Computed values

| Compound | Space group | System | Theory | Remark | Mean electron mass [m_e] | experiment |
|---|---|---|---|---|---|---|
| Mg2HfTiO6 | R3m | - | PBE | - | 0.42 | - |
| monoclinic CdZn4O5 (cadmium zinc oxide) | #8 | - | PBE+D4 | - | 0.07 | - |
| orthorhombic GeS | - | 2D form, 2L | LDA | doubtful | 0.28 | - |
| MgCdHgZnTe4 | C2 | - | PBEsol+D3(BJ) | - | 0.08 | - |
| tetragonal Y5Sc3In4N12 (yttrium scandium indium nitride) | #119 | - | PBEsol | - | 0.22 | - |
| gamma-Ge3N4 | Fd-3m | - | r2SCAN | - | 0.39 | - |
| triclinic LuScSiGeO7 | #1 | - | r2SCAN | - | 0.51 | - |
| rhombohedral La4Hf3ZrO14 (lanthanum hafnium zirconium oxide) | #166 | - | revPBE | doubtful | 2.83 | - |
| trigonal Ga2SeS | #156 | - | r2SCAN+D3(BJ) | - | 0.55 | - |
| MgCdZnO3 | Imm2 | - | PBEsol | - | 0.17 | - |
| hexagonal BP | #194 | 2D form, 4L | PBE | doubtful: the gap is so narrow that the bands may be inverted | 0.04 | - |
| chalcopyrite CdSnP2 | #122 | - | PBE+D3(BJ) | doubtful: the gap is so narrow that the bands may be inverted | 0.03 | electron mass = 0.035 m_e (density-of-states) |
| Na3AsSe4 | P-421c | - | PBE | - | 0.49 | - |
| orthorhombic ZrGeO4 | #31 | - | PBE | - | 0.96 | - |
| triclinic InGa4As2P3 | #1 | - | PBEsol | - | 0.06 | - |
| defect chalcopyrite CdIn2Se4 | #82 | - | r2SCAN | - | 0.15 | CdIn2Se4 (α, P-42m): electron mass = 0.15 m_e (300 K, thermoelectric power) |